orthorhombic SrCuScTe3 (space group #63) was studied in r2SCAN+rVV10, where its formation energy equals -1.3 eV per atom.
orthorhombic Ba2ZnSe3 (space group #62) was studied in G0W0 with spin-orbit coupling, where its calculated band gap equals 3.1 eV.
Within band alignment in G0W0 (on r2SCAN's bands), the (010) surface of AlTaO4 (space group Pbcn) (remark: about 1.0 eV more on a face of like energy) is found to have an ionisation energy by G0W0 of 8.31 eV and an electron affinity by G0W0 at the most stable face of 2.77 eV.
Within r2SCAN meta-GGA, the (121) surface of W2NiB2 (space group Immm) (no spin) is found to have a work function of 4.6 eV.
tetragonal NaAgO (space group #139) was studied in HSE06 hybrid DFT, where its calculated least direct gap equals 2.60 eV, its calculated band gap with spin-orbit coupling equals 2.42 eV, its density equals 4.66 g/cm³ and its energy above competing phases equals -61 meV/atom.
Within r2SCAN+U, monoclinic VMoO2 (space group #7) is found to have a formation energy of -1.7 eV per atom.
Within r2SCAN meta-GGA, monoclinic Ag2In2TeS3 (space group #5) is found to have a volume of 27 Å³ per atom.
Within r2SCAN+rVV10, Mg5Rh3 (space group P4/mmm) is found to have a mean surface energy of the equilibrium shape of 1.194 J/m², a share of the equilibrium shape on its main form of face of 50 %, a flatness of the equilibrium shape of 2.26, an elongation of the equilibrium shape of 1, a sphericity of the equilibrium shape of 0.82 and a formation energy of a 5 nm particle of -0.234 eV per atom.